Simulation summary

crystal & space group & case & theory & remark & local spin population from Voronoi analysis [electrons] \\
\hline
Si & - & Ru in an interstitial position (Ru_i), charge +1, spin 1/2, about D2d symmetry, nucleus: Si with 4 Si at 2.33 to 2.40 Å and 1 Ru at 2.44 Å, 2.44 Å from the atom with the most spin, mean of 4 alike & PBEsol on HSE06 geometries & - & 0.060 \\
3C-SiC & F-43m, #216 & complex formed by a Si monovacancy and a C monovacancy (V_Si–V_C), 3C polytype, charge -1, spin 1/2, about Cs symmetry, nucleus: Si with 4 C at 1.88 to 1.89 Å, 4.62 Å from the atom with the most spin & PBEsol on HSE06 geometries & - & 0.004 \\
monoclinic HfO2 & P21/c & Ni on Hf's site, charge +1, spin 1/2, about C1 symmetry, nucleus: Hf with 7 O at 2.03 to 2.40 Å, 2.4 Å from the atom with the most spin & r2SCAN on HSE06 geometries & a lower, rearranged state exists; the ground state is unsure & -0.009 \\